Simulation summary

r2SCAN run on YRuBN (P4/nmm) finished: average QTAIM atomic volume of Y = 13.2 Å3, average QTAIM atomic volume of Ru = 15.7 Å3, average QTAIM atomic volume of B = 6.4 Å3, average QTAIM atomic volume of N = 15.2 Å3
r2SCAN run on Mn₂P (Pnma) finished: average QTAIM atomic volume of Mn = 10.3 Å3, average QTAIM atomic volume of P = 15.3 Å3
r2SCAN run on LiAcNp2N4 (Cmcm) finished: average QTAIM atomic volume of Li = 2.8 Å3, average QTAIM atomic volume of Ac = 22.4 Å3, average QTAIM atomic volume of Np = 17.2 Å3, average QTAIM atomic volume of N = 14.9 Å3
r2SCAN run on MnCu₈Ga₂ (C2/m) finished: average QTAIM atomic volume of Mn = 11.2 Å3, average QTAIM atomic volume of Cu = 12.3 Å3, average QTAIM atomic volume of Ga = 13.0 Å3
r²SCAN+rVV10 run on C₁₀H₈O₆Zn (C2/c) finished: average QTAIM atomic volume of Zn = 9.3 Å3, average QTAIM atomic volume of H = 6.8 Å3, average QTAIM atomic volume of C = 8.9 Å3, average QTAIM atomic volume of O = 14.4 Å3
r²SCAN+U+rVV10 run on KCoBr2F (P21/m) finished: average QTAIM atomic volume of K = 20.6 Å3, average QTAIM atomic volume of Co = 11.3 Å3, average QTAIM atomic volume of Br = 34.2 Å3, average QTAIM atomic volume of F = 15.9 Å3
r2SCAN run on SrCo2Al9 (I41/amd) finished: average QTAIM atomic volume of Sr = 18.1 Å3, average QTAIM atomic volume of Co = 26.6 Å3, average QTAIM atomic volume of Al = 13.5 Å3
r2SCAN run on NdNi5Sn (P63/mmc) finished: average QTAIM atomic volume of Nd = 17.4 Å3, average QTAIM atomic volume of Ni = 13.0 Å3, average QTAIM atomic volume of Sn = 19.0 Å3
r2SCAN run on Tl₂Ti₂O₇ (C2/m) finished: average QTAIM atomic volume of Tl = 16.5 Å3, average QTAIM atomic volume of Ti = 7.9 Å3, average QTAIM atomic volume of O = 16.0 Å3
r2SCAN run on Ti₃NiZn₂ (P4mm) finished: average QTAIM atomic volume of Ti = 12.4 Å3, average QTAIM atomic volume of Ni = 15.4 Å3, average QTAIM atomic volume of Zn = 17.1 Å3
r²SCAN+rVV10 run on C₂₂H₁₉NOSe (P1) finished: average QTAIM atomic volume of C = 10.8 Å3, average QTAIM atomic volume of H = 6.6 Å3, average QTAIM atomic volume of O = 15.8 Å3, average QTAIM atomic volume of N = 10.9 Å3, average QTAIM atomic volume of Se = 36.8 Å3
r2SCAN run on SrMgPd₂Si₂ (P3̄m1) finished: average QTAIM atomic volume of Sr = 19.8 Å3, average QTAIM atomic volume of Mg = 5.4 Å3, average QTAIM atomic volume of Pd = 24.2 Å3, average QTAIM atomic volume of Si = 21.4 Å3